Q: What does r²SCAN give for Mo solute atom at the Σ3 (112) symmetric tilt grain boundary about [1-10] in fcc Cu (substituting for Cu on the boundary plane, one solute atom per 0.63 nm²) (remark: this method missed its lab check)?
A: The segregation energy from a substitutional site in bulk Cu (negative if bound) is 0.03 eV.